Ti₄GeN₂ [Cmcm], substitutional Pb impurity at the Ti site (PbTi) (14-fold site), sublattice concentration 1/24 by r²SCAN => density of states N(E) averaged over approximately EF ± 0.4 eV 0.495 states/eV per atom
Ga3Al5As6Sb2 [Cm], Te substituting for Sb (next to 3 Al and 1 Ga), 1 in 6 by r²SCAN => lattice constant a 7.128 Å, b lattice parameter 4.114 Å, cell parameter along the c axis 26.93 Å, doped-site bond distance d_avg, averaged over the 4 nearest neighbours 2.704 Å, volume change per atom 0.778 %